compound; system; method; remark; result
non-crystalline sp² BN; reaction B-N + H2S → B-SH + H-N of one molecule with one B-N bond, one representative bond, d(B–N) = 1.46 Å, forming ∠B–N–B = 121° and 129°, attacked B bound to 3 N, leaving N to 3 B; PBE0-D3(BJ) on r²SCAN+rVV10 geometries; the glass is a bond-switching model; "computed Γ-point band gap of the cell before the molecule is introduced 4.21 eV; computed reactant-state energy gap of the cell at the Gamma point (molecule alongside) 4.20 eV; computed Γ-point band gap of the cell at the transition state 4.21 eV; computed supercell band gap at Γ in the product state 4.29 eV"
HfAl2O5 (amorphous); reaction Hf-O + NH3 → Hf-NH2 + H-O of one molecule with one Hf-O bond, one typical reaction site, bond length 2 Å, first shell of the attacked Hf: 7 O, of the leaving O: 1 Al and 2 Hf at 103° and 121° to the bond; PBE0-D3(BJ) on r²SCAN+rVV10 geometries; a learned potential made the glass; "computed Γ-point band gap of the cell before the molecule is introduced 6.57 eV; computed reactant-state energy gap of the cell at the Gamma point (molecule alongside) 6.41 eV"
amorphous SiOCN with 11% H (modelled as Si40O40N18C10H14); reaction Si-O + H2S → Si-SH + H-O of one molecule with one Si-O bond, at one 1.63 Å bond picked for a low transition state, with the attacked Si bonded to 4 O, and the leaving O to 2 Si at an angle of 156° to the bond; PBE0-D3(BJ) on r²SCAN+rVV10 geometries; the glass is a bond-switching model; "computed Γ-point band gap of the cell before the molecule is introduced 6.46 eV; computed reactant-state energy gap of the cell at the Gamma point (molecule alongside) 6.30 eV; computed Γ-point band gap of the cell at the transition state 6.35 eV; computed supercell band gap at Γ in the product state 6.29 eV"
Si2N2O (amorphous); reaction Si-N + CH3OH → Si-OCH3 + H-N of one molecule with one Si-N bond, at one Si–N bond (1.73 Å) chosen for its low-lying transition state, where the attacked Si has 1 O and 3 N neighbors and the leaving N has 3 Si, at 93° and 156° to the bond; PBE0-D3(BJ) on r²SCAN+rVV10 geometries; a learned potential made the glass; "computed Γ-point band gap of the cell before the molecule is introduced 4.96 eV; computed reactant-state energy gap of the cell at the Gamma point (molecule alongside) 5.04 eV"
Si28B24N54C8H10 model of amorphous SiBCN with 8 at.% hydrogen; reaction Si-N + HBr → Si-Br + H-N of one molecule with one Si-N bond, for a single Si–N bond of 1.69 Å chosen as representative, the attacked Si having 3 N and 1 C nearest neighbours and the leaving N having 1 H and 2 Si, at 110° and 123° to the bond; PBE0-D3(BJ) on r²SCAN+rVV10 geometries; "the glass is a bond-switching model; this glass's gap and easiest reactions may be those of defects"; computed Γ-point band gap of the cell before the molecule is introduced 4.30 eV
InGaZnO4 (amorphous); reaction Ga-O + H2O → Ga-OH + H-O of one molecule with one Ga-O bond, for cleavage of an individual 1.91 Å Ga–O bond chosen for a low-lying transition state, target Ga bearing 5 O, departing O shared by 2 Ga and 1 In at 104° and 105° to that bond; PBE0-D3(BJ) on r²SCAN+rVV10 geometries; "a learned potential made the glass; a higher saddle may lie on the way"; computed Γ-point band gap of the cell at the transition state 3.33 eV
Nb2O5 (amorphous); reaction Nb-O + H2S → Nb-SH + H-O of one molecule with one Nb-O bond, one representative site, d(Nb–O) = 1.94 Å, ∠Nb–O–Nb = 166°, attacked Nb bound to 7 O, leaving O to 2 Nb; PBE0-D3(BJ) on r²SCAN+rVV10 geometries; "a learned potential made the glass; the attacked bond doesn't fully break"; "computed Γ-point band gap of the cell at the transition state 3.96 eV; computed supercell band gap at Γ in the product state 3.80 eV"
La2Si2O7 (amorphous); reaction Si-O + HBr → Si-Br + H-O of one molecule with one Si-O bond, for cleavage of an individual 1.61 Å Si–O bond chosen for a low-lying transition state, target Si bearing 4 O, departing O shared by 1 Si and 2 La at 97° and 113° to that bond; PBE0-D3(BJ) on r²SCAN+rVV10 geometries; a learned potential made the glass; computed Γ-point band gap of the cell before the molecule is introduced 6.96 eV
amorphous ZrSiO4; reaction Si-O + NH3 → Si-NH2 + H-O of one molecule with one Si-O bond, at one 1.64 Å bond picked as typical, with the attacked Si bonded to 4 O, and the leaving O to 2 Si at an angle of 120° to the bond; PBE0-D3(BJ) on r²SCAN+rVV10 geometries; "a learned potential made the glass; the highest of 2 saddles"; computed Γ-point band gap of the cell at the transition state 4.54 eV
amorphous Ta3N5; reaction Ta-N + NH3 → Ta-NH2 + H-N of one molecule with one Ta-N bond, at one 1.97 Å bond picked for a low transition state, with the attacked Ta bonded to 5 N, and the leaving N to 3 Ta at angles of 100° and 135° to the bond; r²SCAN+rVV10; "a learned potential made the glass; the attacked bond doesn't fully break"; "computed Γ-point band gap of the cell at the transition state 1.36 eV; computed supercell band gap at Γ in the product state 1.36 eV"
fluorosilicate glass (SiOF) with 7 atomic percent fluorine (model composition Si36F8O68); reaction Si-O + HBr → Si-Br + H-O of one molecule with one Si-O bond, cleavage of one 1.62 Å bond selected for a low-lying TS, attacked Si coordinated to 1 F and 3 O, departing O to 2 Si, bond angle 122° at that O; r²SCAN+rVV10; "the glass is a bond-switching model; the attacked bond doesn't fully break"; "computed Γ-point band gap of the cell at the transition state 4.81 eV; computed supercell band gap at Γ in the product state 5.52 eV"
amorphous Ga2O3; reaction Ga-O + HCl → Ga-Cl + H-O of one molecule with one Ga-O bond, at one 1.84 Å bond picked as typical, with the attacked Ga bonded to 4 O, and the leaving O to 3 Ga at angles of 114° and 114° to the bond; PBE0-D3(BJ) on r²SCAN+rVV10 geometries; a learned potential made the glass; computed Γ-point band gap of the cell before the molecule is introduced 4.52 eV
GeO2 (amorphous); reaction Ge-O + HCl → Ge-Cl + H-O of one molecule with one Ge-O bond, one representative site, d(Ge–O) = 1.74 Å, ∠Ge–O–Ge = 127°, attacked Ge bound to 4 O, leaving O to 2 Ge; PBE0-D3(BJ) on r²SCAN+rVV10 geometries; a learned potential made the glass; "computed Γ-point band gap of the cell before the molecule is introduced 6.01 eV; computed reactant-state energy gap of the cell at the Gamma point (molecule alongside) 5.17 eV"
amorphous SrTiO3; reaction Ti-O + HF → Ti-F + H-O of one molecule with one Ti-O bond, at one 1.8 Å bond picked as typical, with the attacked Ti bonded to 4 O, and the leaving O to 1 Ti and 3 Sr at angles of 109°, 114° and 124° to the bond; PBE0-D3(BJ) on r²SCAN+rVV10 geometries; "a learned potential made the glass; the molecule falls apart with no barrier; the attacked bond doesn't fully break"; computed supercell band gap at Γ in the product state 5.28 eV
Hf2Si2O5N2 (amorphous); reaction Si-O + H2 → Si-H + H-O of one molecule with one Si-O bond, at one 1.63 Å bond picked for a low product, with the attacked Si bonded to 1 O and 3 N, and the leaving O to 1 Si and 2 Hf at angles of 123° and 126° to the bond; PBE0-D3(BJ) on r²SCAN+rVV10 geometries; "a learned potential made the glass; the highest of 2 saddles; a higher saddle may lie on the way"; computed Γ-point band gap of the cell at the transition state 4.97 eV
HfSiO4 (amorphous); reaction Si-O + HBr → Si-Br + H-O of one molecule with one Si-O bond, at one Si–O–Si bridge of 130° chosen for a low-energy transition state and product, scissile bond 1.6 Å, 4 O around the attacked Si, 2 Si around the leaving O; PBE0-D3(BJ) on r²SCAN+rVV10 geometries; "a learned potential made the glass; the highest of 2 saddles; the attacked bond doesn't fully break; a higher saddle may lie on the way"; computed Γ-point band gap of the cell at the transition state 6.59 eV
LaAlO3 (amorphous); reaction Al-O + H2 → Al-H + H-O of one molecule with one Al-O bond, at a 1.78 Å scissile bond chosen as representative, where the attacked aluminum has 4 O ligands and the leaving oxygen binds 2 Al and 1 La at 114° and 122° to the bond; PBE0-D3(BJ) on r²SCAN+rVV10 geometries; a learned potential made the glass; "computed Γ-point band gap of the cell before the molecule is introduced 5.87 eV; computed reactant-state energy gap of the cell at the Gamma point (molecule alongside) 5.91 eV; computed Γ-point band gap of the cell at the transition state 5.89 eV; computed supercell band gap at Γ in the product state 5.86 eV"
amorphous AlN; reaction Al-N + H2S → Al-SH + H-N of one molecule with one Al-N bond, at one 1.84 Å bond picked for a low transition state, with the attacked Al bonded to 4 N, and the leaving N to 4 Al at angles of 87°, 119° and 125° to the bond; r²SCAN+rVV10; "a learned potential made the glass; the attacked bond doesn't fully break"; "computed Γ-point band gap of the cell at the transition state 2.79 eV; computed supercell band gap at Γ in the product state 2.85 eV"
amorphous Al2SiO5; reaction Si-O + HCl → Si-Cl + H-O of one molecule with one Si-O bond, at one 1.59 Å bond picked as typical, with the attacked Si bonded to 4 O, and the leaving O to 1 Si and 1 Al at an angle of 143° to the bond; PBE0-D3(BJ) on r²SCAN+rVV10 geometries; "a learned potential made the glass; the molecule splits at another bond first"; computed supercell band gap at Γ in the product state 6.20 eV
GeSe (amorphous); reaction Ge-Ge + H2O → Ge-OH + H-Ge of one molecule with one Ge-Ge bond, one typical bond, r = 2.47 Å, attacked Ge with CN_Se = 2 and CN_Ge = 2, leaving Ge with CN_Se = 2 and CN_Ge = 2, leaving-atom angles to the bond 91°/102°/151°; PBE0-D3(BJ) on r²SCAN+rVV10 geometries; a learned potential made the glass; "computed Γ-point band gap of the cell before the molecule is introduced 1.97 eV; computed reactant-state energy gap of the cell at the Gamma point (molecule alongside) 1.93 eV; computed Γ-point band gap of the cell at the transition state 1.88 eV; computed supercell band gap at Γ in the product state 1.95 eV"
ZnSnO3 (amorphous); reaction Zn-O + HCl → Zn-Cl + H-O of one molecule with one Zn-O bond, one reaction site selected for a low transition state, bond length 2.01 Å, 4 O on the attacked Zn, 2 Sn and 1 Zn on the leaving O, angles to that bond at O of 98° and 132°; r²SCAN+rVV10; "a learned potential made the glass; the molecule falls apart with no barrier"; computed supercell band gap at Γ in the product state 1.19 eV
SnO2 (amorphous); reaction Sn-O + HBr → Sn-Br + H-O of one molecule with one Sn-O bond, one bond chosen for product stability, 1.98 Å long, coordination 6 O at the attacked Sn and 2 Sn at the leaving O, angle at that O 125°; PBE0-D3(BJ) on r²SCAN+rVV10 geometries; "a learned potential made the glass; the molecule falls apart with no barrier"; computed supercell band gap at Γ in the product state 2.80 eV
As2Se3 (amorphous); reaction As-Se + HF → As-F + H-Se of one molecule with one As-Se bond, one bond chosen for product stability, 2.43 Å long, coordination 3 Se at the attacked As and 2 As at the leaving Se, angle at that Se 88°; PBE0-D3(BJ) on r²SCAN+rVV10 geometries; "a learned potential made the glass; the highest of 3 saddles"; computed Γ-point band gap of the cell at the transition state 2.14 eV
La2Hf2O7 (amorphous); reaction Hf-O + HF → Hf-F + H-O of one molecule with one Hf-O bond, at one 2.3 Å bond picked as typical, with the attacked Hf bonded to 7 O, and the leaving O to 3 Hf and 2 La at angles of 80°, 93°, 99° and 159° to the bond; PBE0-D3(BJ) on r²SCAN+rVV10 geometries; a learned potential made the glass; computed Γ-point band gap of the cell before the molecule is introduced 6.05 eV
WO3 (amorphous); reaction W-O + NH3 → W-NH2 + H-O of one molecule with one W-O bond, one bond chosen for product stability, 1.83 Å long, coordination 6 O at the attacked W and 2 W at the leaving O, angle at that O 112°; PBE0-D3(BJ) on r²SCAN+rVV10 geometries; "a learned potential made the glass; its cells are open ones, with large voids"; "computed Γ-point band gap of the cell before the molecule is introduced 4.34 eV; computed reactant-state energy gap of the cell at the Gamma point (molecule alongside) 4.43 eV"
Zn2SiO4 (amorphous); reaction Si-O + HCl → Si-Cl + H-O of one molecule with one Si-O bond, attack on Si with 4 O ligands, at one bond of length 1.65 Å selected for a low TS, leaving O attached to 1 Si and 3 Zn at 89°, 121° and 123° relative to the bond; PBE0-D3(BJ) on r²SCAN+rVV10 geometries; a learned potential made the glass; computed Γ-point band gap of the cell before the molecule is introduced 4.85 eV
a-Si:H (10% H, H12Si108 cell); reaction Si-Si + H2S → Si-SH + H-Si of one molecule with one Si-Si bond, at one representative 2.41 Å bond, attacked Si coordinated to 4 Si, leaving Si coordinated to 4 Si at 90°, 107° and 118° to that bond; PBE0-D3(BJ) on r²SCAN+rVV10 geometries; a learned potential made the glass; "computed Γ-point band gap of the cell before the molecule is introduced 2.44 eV; computed reactant-state energy gap of the cell at the Gamma point (molecule alongside) 2.45 eV; computed Γ-point band gap of the cell at the transition state 2.00 eV; computed supercell band gap at Γ in the product state 2.45 eV"